Computed values

DFT-PBEsol gives tetragonal Co5Cu2Al7 [P4/mmm] an E_form of -0.52 eV atom⁻¹.
r²SCAN+D4 gives Ga2AlSb2P [Imm2] an E_form of -0.31 eV atom⁻¹.
rVV10 predicts that Sn2SSe3 [Cm] has an E_form of -0.24 eV atom⁻¹.
DFT-r2SCAN predicts that cubic Mo4Cu3O12 [Im-3] has an E_form of -1.75 eV atom⁻¹.